crystal  system  functional  remark  energy of the Re_Ir–V_Ir pair relative to the most stable Re state there [eV]
Re diffusion along the Ir(111)/Ti-terminated TiN(111) coincidence interface  matched at 16:13 surface cells, rotated by 13.9°, TiN strained by 0.8% and 0.8%  PBEsol  the same calculation in r2SCAN missed its lab check; an idealized interface; metastable, as the host can rebuild around the defect; not relaxed in its magnetic state  1.38